Simulation summary

## Ba3SbBO3 [#194], valence-band holes
HSE06 + spin-orbit coupling results
Seebeck coefficient S at T = 900 K and doping concentration 1e+18 cm⁻³: 725 μV/K
Seebeck coefficient S at T = 900 K and doping concentration 1e+19 cm⁻³: 526 μV/K
Seebeck coefficient S at T = 900 K and doping concentration 1e+20 cm⁻³: 328 μV/K
Seebeck coefficient S at T = 900 K and doping concentration 1e+21 cm⁻³: 130 μV/K

## V2O5 (vanadium oxide) [#9], conduction electrons
r2SCAN + spin-orbit coupling results
Seebeck coefficient S at T = 900 K and doping concentration 1e+18 cm⁻³: -714 μV/K
Seebeck coefficient S at T = 900 K and doping concentration 1e+19 cm⁻³: -516 μV/K
Seebeck coefficient S at T = 900 K and doping concentration 1e+20 cm⁻³: -319 μV/K
Seebeck coefficient S at T = 900 K and doping concentration 1e+21 cm⁻³: -135 μV/K

## BaZrV2O8 [P-3m1], electrons
HSE06 + spin-orbit coupling results
Seebeck coefficient S at T = 900 K and doping concentration 1e+18 cm⁻³: -738 μV/K
Seebeck coefficient S at T = 900 K and doping concentration 1e+19 cm⁻³: -540 μV/K
Seebeck coefficient S at T = 900 K and doping concentration 1e+20 cm⁻³: -343 μV/K
Seebeck coefficient S at T = 900 K and doping concentration 1e+21 cm⁻³: -159 μV/K

## Sr2H3I [#164], valence-band holes
HSE06 + spin-orbit coupling results
Seebeck coefficient S at T = 900 K and doping concentration 1e+18 cm⁻³: 575 μV/K
Seebeck coefficient S at T = 900 K and doping concentration 1e+19 cm⁻³: 377 μV/K
Seebeck coefficient S at T = 900 K and doping concentration 1e+20 cm⁻³: 185 μV/K

## ErS2 [P4/nmm], electrons
r2SCAN + spin-orbit coupling results
remark: The undoped crystal's own electrons and holes change the coefficient by 10 μV/K or more up to 10²¹ per cm³ at 300 K, up to 10²¹ at 600 K and up to 10²¹ at 900 K, and the second set's often at heavier doping and lower temperature too. Those values, of which some even have their sign reversed, hang on the overlap, and on giving electrons and holes the same relaxation time. r2SCAN can close a real gap
Seebeck coefficient S at T = 900 K and doping concentration 1e+18 cm⁻³: 1 μV/K
Seebeck coefficient S at T = 900 K and doping concentration 1e+19 cm⁻³: 1 μV/K
Seebeck coefficient S at T = 900 K and doping concentration 1e+20 cm⁻³: 1 μV/K
Seebeck coefficient S at T = 900 K and doping concentration 1e+21 cm⁻³: 2 μV/K

## Zn2TeSe [P-4m2], holes
r2SCAN + spin-orbit coupling results
Seebeck coefficient S at T = 900 K and doping concentration 1e+18 cm⁻³: 624 μV/K
Seebeck coefficient S at T = 900 K and doping concentration 1e+19 cm⁻³: 428 μV/K
Seebeck coefficient S at T = 900 K and doping concentration 1e+20 cm⁻³: 245 μV/K
Seebeck coefficient S at T = 900 K and doping concentration 1e+21 cm⁻³: 109 μV/K

## MgZn2S3 (magnesium zinc sulfide) [#44], valence-band holes
HSE06 + spin-orbit coupling results
Seebeck coefficient S at T = 900 K and doping concentration 1e+18 cm⁻³: 765 μV/K
Seebeck coefficient S at T = 900 K and doping concentration 1e+19 cm⁻³: 567 μV/K
Seebeck coefficient S at T = 900 K and doping concentration 1e+20 cm⁻³: 370 μV/K
Seebeck coefficient S at T = 900 K and doping concentration 1e+21 cm⁻³: 183 μV/K

## La3SbO3 [#12], conduction electrons
r2SCAN + spin-orbit coupling results
remark: The undoped crystal's own electrons and holes change the coefficient by 10 μV/K or more up to 10¹⁹ per cm³ at 900 K, and the second set's often at heavier doping and lower temperature too. Those values, of which some even have their sign reversed, hang on the gap, and on giving electrons and holes the same relaxation time. r2SCAN usually makes a gap too narrow. HSE06 gives these bands a gap of 1.26 eV
Seebeck coefficient S at T = 900 K and doping concentration 1e+18 cm⁻³: 212 μV/K
Seebeck coefficient S at T = 900 K and doping concentration 1e+19 cm⁻³: -502 μV/K
Seebeck coefficient S at T = 900 K and doping concentration 1e+20 cm⁻³: -363 μV/K
Seebeck coefficient S at T = 900 K and doping concentration 1e+21 cm⁻³: -176 μV/K

## thenardite (Na2SO4) [Fddd], electrons
HSE06 + spin-orbit coupling results
Seebeck coefficient S at T = 900 K and doping concentration 1e+18 cm⁻³: -554 μV/K
Seebeck coefficient S at T = 900 K and doping concentration 1e+19 cm⁻³: -356 μV/K
Seebeck coefficient S at T = 900 K and doping concentration 1e+20 cm⁻³: -171 μV/K

## CuAlTeSe [#9], conduction electrons
r2SCAN + spin-orbit coupling results
Seebeck coefficient S at T = 900 K and doping concentration 1e+18 cm⁻³: -444 μV/K
Seebeck coefficient S at T = 900 K and doping concentration 1e+19 cm⁻³: -265 μV/K
Seebeck coefficient S at T = 900 K and doping concentration 1e+20 cm⁻³: -178 μV/K

## Ba3Cd2Sb4 (barium cadmium antimonide) [#12], conduction electrons
r2SCAN + spin-orbit coupling results
remark: The undoped crystal's own electrons and holes change the coefficient by 10 μV/K or more up to 10²⁰ per cm³ at 300 K, up to 10²⁰ at 600 K and up to 10²⁰ at 900 K, and the second set's often at heavier doping and lower temperature too. Those values hang on the overlap, and on giving electrons and holes the same relaxation time. r2SCAN can close a real gap. HSE06 gives these bands no gap
Seebeck coefficient S at T = 900 K and doping concentration 1e+18 cm⁻³: -14 μV/K
Seebeck coefficient S at T = 900 K and doping concentration 1e+19 cm⁻³: -15 μV/K
Seebeck coefficient S at T = 900 K and doping concentration 1e+20 cm⁻³: -26 μV/K
Seebeck coefficient S at T = 900 K and doping concentration 1e+21 cm⁻³: -31 μV/K

## GeAs2O7 [#2], valence-band holes
HSE06 + spin-orbit coupling results
remark: The holes are so heavy that they may hop rather than move in bands, which the calculation assumes
Seebeck coefficient S at T = 900 K and doping concentration 1e+18 cm⁻³: 809 μV/K
Seebeck coefficient S at T = 900 K and doping concentration 1e+19 cm⁻³: 610 μV/K
Seebeck coefficient S at T = 900 K and doping concentration 1e+20 cm⁻³: 412 μV/K
Seebeck coefficient S at T = 900 K and doping concentration 1e+21 cm⁻³: 213 μV/K

## TiPtSi [F-43m], electrons
r2SCAN + spin-orbit coupling results
remark: The undoped crystal's own electrons and holes change the coefficient by 10 μV/K or more up to 10¹⁸ per cm³ at 900 K, and the second set's often at heavier doping and lower temperature too. Those values hang on the gap, and on giving electrons and holes the same relaxation time. HSE06 gives these bands a gap of 1.55 eV
Seebeck coefficient S at T = 900 K and doping concentration 1e+18 cm⁻³: -446 μV/K
Seebeck coefficient S at T = 900 K and doping concentration 1e+19 cm⁻³: -482 μV/K
Seebeck coefficient S at T = 900 K and doping concentration 1e+20 cm⁻³: -295 μV/K
Seebeck coefficient S at T = 900 K and doping concentration 1e+21 cm⁻³: -136 μV/K

## Sr2SnBiP (strontium tin bismuth phosphide) [#11], conduction electrons
HSE06 + spin-orbit coupling results
Seebeck coefficient S at T = 900 K and doping concentration 1e+18 cm⁻³: -236 μV/K
Seebeck coefficient S at T = 900 K and doping concentration 1e+19 cm⁻³: -249 μV/K
Seebeck coefficient S at T = 900 K and doping concentration 1e+20 cm⁻³: -128 μV/K

## ZnTaO3F [#2], valence-band holes
r2SCAN + spin-orbit coupling results
Seebeck coefficient S at T = 900 K and doping concentration 1e+18 cm⁻³: 834 μV/K
Seebeck coefficient S at T = 900 K and doping concentration 1e+19 cm⁻³: 636 μV/K
Seebeck coefficient S at T = 900 K and doping concentration 1e+20 cm⁻³: 438 μV/K
Seebeck coefficient S at T = 900 K and doping concentration 1e+21 cm⁻³: 243 μV/K

## CuRhSnS4 [Imma], electrons
r2SCAN + spin-orbit coupling results
remark: The undoped crystal's own electrons and holes change the coefficient by 10 μV/K or more up to 10¹⁹ per cm³ at 900 K, and the second set's often at heavier doping and lower temperature too. Those values hang on the gap, and on giving electrons and holes the same relaxation time. r2SCAN usually makes a gap too narrow. HSE06 gives these bands a gap of 1.55 eV
Seebeck coefficient S at T = 900 K and doping concentration 1e+18 cm⁻³: -445 μV/K
Seebeck coefficient S at T = 900 K and doping concentration 1e+19 cm⁻³: -491 μV/K
Seebeck coefficient S at T = 900 K and doping concentration 1e+20 cm⁻³: -309 μV/K
Seebeck coefficient S at T = 900 K and doping concentration 1e+21 cm⁻³: -137 μV/K

## SrY2Si3O10 [#2], valence-band holes
HSE06 + spin-orbit coupling results
remark: The holes are so heavy that they may hop rather than move in bands, which the calculation assumes
Seebeck coefficient S at T = 900 K and doping concentration 1e+18 cm⁻³: 821 μV/K
Seebeck coefficient S at T = 900 K and doping concentration 1e+19 cm⁻³: 622 μV/K
Seebeck coefficient S at T = 900 K and doping concentration 1e+20 cm⁻³: 424 μV/K
Seebeck coefficient S at T = 900 K and doping concentration 1e+21 cm⁻³: 228 μV/K

## X1-La2SiO5, valence-band holes
r2SCAN + spin-orbit coupling results
remark: The holes are so heavy that they may hop rather than move in bands, which the calculation assumes
Seebeck coefficient S at T = 900 K and doping concentration 1e+18 cm⁻³: 860 μV/K
Seebeck coefficient S at T = 900 K and doping concentration 1e+19 cm⁻³: 662 μV/K
Seebeck coefficient S at T = 900 K and doping concentration 1e+20 cm⁻³: 463 μV/K
Seebeck coefficient S at T = 900 K and doping concentration 1e+21 cm⁻³: 263 μV/K

## C4H18Cl6Hg3N2O2S2 [#2], conduction electrons
HSE06 + spin-orbit coupling results
Seebeck coefficient S at T = 900 K and doping concentration 1e+18 cm⁻³: -654 μV/K
Seebeck coefficient S at T = 900 K and doping concentration 1e+19 cm⁻³: -456 μV/K
Seebeck coefficient S at T = 900 K and doping concentration 1e+20 cm⁻³: -259 μV/K
Seebeck coefficient S at T = 900 K and doping concentration 1e+21 cm⁻³: -68 μV/K

## α-SnSe, valence-band holes
HSE06 + spin-orbit coupling results
Seebeck coefficient S at T = 900 K and doping concentration 1e+18 cm⁻³: 594 μV/K
Seebeck coefficient S at T = 900 K and doping concentration 1e+19 cm⁻³: 448 μV/K
Seebeck coefficient S at T = 900 K and doping concentration 1e+20 cm⁻³: 257 μV/K
Seebeck coefficient S at T = 900 K and doping concentration 1e+21 cm⁻³: 99 μV/K

## RbAuCl4 [C2/c], holes
r2SCAN + spin-orbit coupling results
remark: The holes are so heavy that they may hop rather than move in bands, which the calculation assumes
Seebeck coefficient S at T = 900 K and doping concentration 1e+18 cm⁻³: 835 μV/K
Seebeck coefficient S at T = 900 K and doping concentration 1e+19 cm⁻³: 637 μV/K
Seebeck coefficient S at T = 900 K and doping concentration 1e+20 cm⁻³: 438 μV/K
Seebeck coefficient S at T = 900 K and doping concentration 1e+21 cm⁻³: 240 μV/K

## ZnMoN2 (zinc molybdenum nitride) [#186], conduction electrons
r2SCAN + spin-orbit coupling results
remark: The undoped crystal's own electrons and holes change the coefficient by 10 μV/K or more up to 10¹⁹ per cm³ at 300 K, up to 10²⁰ at 600 K and up to 10²⁰ at 900 K, and the second set's often at heavier doping and lower temperature too. Those values hang on the gap, and on giving electrons and holes the same relaxation time. r2SCAN usually makes a gap too narrow. HSE06 gives these bands a gap of 0.53 eV
Seebeck coefficient S at T = 900 K and doping concentration 1e+18 cm⁻³: -93 μV/K
Seebeck coefficient S at T = 900 K and doping concentration 1e+19 cm⁻³: -106 μV/K
Seebeck coefficient S at T = 900 K and doping concentration 1e+20 cm⁻³: -186 μV/K
Seebeck coefficient S at T = 900 K and doping concentration 1e+21 cm⁻³: -132 μV/K

## Sr2P2O7 [Pnma], electrons
HSE06 + spin-orbit coupling results
Seebeck coefficient S at T = 900 K and doping concentration 1e+18 cm⁻³: -550 μV/K
Seebeck coefficient S at T = 900 K and doping concentration 1e+19 cm⁻³: -353 μV/K
Seebeck coefficient S at T = 900 K and doping concentration 1e+20 cm⁻³: -168 μV/K

## fluorite-type UN2, valence-band holes
HSE06 + spin-orbit coupling results
Seebeck coefficient S at T = 900 K and doping concentration 1e+18 cm⁻³: 759 μV/K
Seebeck coefficient S at T = 900 K and doping concentration 1e+19 cm⁻³: 639 μV/K
Seebeck coefficient S at T = 900 K and doping concentration 1e+20 cm⁻³: 442 μV/K
Seebeck coefficient S at T = 900 K and doping concentration 1e+21 cm⁻³: 248 μV/K

## NbS2Br2 [#2], conduction electrons
r2SCAN + spin-orbit coupling results
Seebeck coefficient S at T = 900 K and doping concentration 1e+18 cm⁻³: -717 μV/K
Seebeck coefficient S at T = 900 K and doping concentration 1e+19 cm⁻³: -519 μV/K
Seebeck coefficient S at T = 900 K and doping concentration 1e+20 cm⁻³: -321 μV/K
Seebeck coefficient S at T = 900 K and doping concentration 1e+21 cm⁻³: -130 μV/K

## La5GaSe8 (lanthanum gallium selenide) [#82], valence-band holes
r2SCAN + spin-orbit coupling results
Seebeck coefficient S at T = 900 K and doping concentration 1e+18 cm⁻³: 674 μV/K
Seebeck coefficient S at T = 900 K and doping concentration 1e+19 cm⁻³: 477 μV/K
Seebeck coefficient S at T = 900 K and doping concentration 1e+20 cm⁻³: 280 μV/K
Seebeck coefficient S at T = 900 K and doping concentration 1e+21 cm⁻³: 90 μV/K

## ordered CdSe0.2S0.8 [#160], conduction electrons
HSE06 + spin-orbit coupling results
Seebeck coefficient S at T = 900 K and doping concentration 1e+18 cm⁻³: -408 μV/K
Seebeck coefficient S at T = 900 K and doping concentration 1e+19 cm⁻³: -218 μV/K
Seebeck coefficient S at T = 900 K and doping concentration 1e+20 cm⁻³: -76 μV/K

## MgBe2N2 (magnesium beryllium nitride) [#164], valence-band holes
HSE06 + spin-orbit coupling results
Seebeck coefficient S at T = 900 K and doping concentration 1e+18 cm⁻³: 746 μV/K
Seebeck coefficient S at T = 900 K and doping concentration 1e+19 cm⁻³: 548 μV/K
Seebeck coefficient S at T = 900 K and doping concentration 1e+20 cm⁻³: 351 μV/K
Seebeck coefficient S at T = 900 K and doping concentration 1e+21 cm⁻³: 171 μV/K

## Ca4Bi2O9 [P-3c1], holes
r2SCAN + spin-orbit coupling results
Seebeck coefficient S at T = 900 K and doping concentration 1e+18 cm⁻³: 842 μV/K
Seebeck coefficient S at T = 900 K and doping concentration 1e+19 cm⁻³: 644 μV/K
Seebeck coefficient S at T = 900 K and doping concentration 1e+20 cm⁻³: 446 μV/K
Seebeck coefficient S at T = 900 K and doping concentration 1e+21 cm⁻³: 250 μV/K

## Ba3AsN [#194], valence-band holes
HSE06 + spin-orbit coupling results
Seebeck coefficient S at T = 900 K and doping concentration 1e+18 cm⁻³: 572 μV/K
Seebeck coefficient S at T = 900 K and doping concentration 1e+19 cm⁻³: 378 μV/K
Seebeck coefficient S at T = 900 K and doping concentration 1e+20 cm⁻³: 212 μV/K
Seebeck coefficient S at T = 900 K and doping concentration 1e+21 cm⁻³: 125 μV/K

## SrTi4(PO4)6 [R-3], electrons
r2SCAN + spin-orbit coupling results
remark: The electrons are so heavy that they may hop rather than move in bands, which the calculation assumes
Seebeck coefficient S at T = 900 K and doping concentration 1e+18 cm⁻³: -888 μV/K
Seebeck coefficient S at T = 900 K and doping concentration 1e+19 cm⁻³: -690 μV/K
Seebeck coefficient S at T = 900 K and doping concentration 1e+20 cm⁻³: -491 μV/K
Seebeck coefficient S at T = 900 K and doping concentration 1e+21 cm⁻³: -293 μV/K

## rock-salt YP, conduction electrons
r2SCAN + spin-orbit coupling results
remark: The undoped crystal's own electrons and holes change the coefficient by 10 μV/K or more up to 10²⁰ per cm³ at 300 K, up to 10²⁰ at 600 K and up to 10²⁰ at 900 K, and the second set's often at heavier doping and lower temperature too. Those values hang on the overlap, and on giving electrons and holes the same relaxation time. r2SCAN can close a real gap. HSE06 gives these bands no gap
Seebeck coefficient S at T = 900 K and doping concentration 1e+18 cm⁻³: -16 μV/K
Seebeck coefficient S at T = 900 K and doping concentration 1e+19 cm⁻³: -16 μV/K
Seebeck coefficient S at T = 900 K and doping concentration 1e+20 cm⁻³: -22 μV/K
Seebeck coefficient S at T = 900 K and doping concentration 1e+21 cm⁻³: -47 μV/K